We ran MACE-MPA-0 (machine-learned potential) on CuAu-ordered InGaP2 (P-4m2) and found that its elastic constant C44 is 45.60 GPa, its Poisson's ratio (Hill average) is 0.291, its Vickers hardness (empirical estimate) is 5.468 GPa, its longitudinal speed of sound in a polycrystal is 5.341 km/s, its transverse speed of sound in a polycrystal is 2.901 km/s and its elastic Debye temperature is 335.1 K.